Calculated properties

| Crystal | Space group | Theory | Remark | Alloy formation enthalpy from the Cmmm parent compounds Ti5Si and Ti5Ge [meV/atom] |
|---|---|---|---|---|
| monoclinic Ti10SiGe | C2/m | HSE06 hybrid DFT | doubtful: it includes the strain energy of another functional's geometry | 0.790 |